Formula  Symmetry  Functional  Average interlayer spacing [Å]
ZrHf2S4Te2  C2/m  HSE06+D3  6.475
ZrSn4S10  C2/m  r2SCAN+D3(BJ)  5.942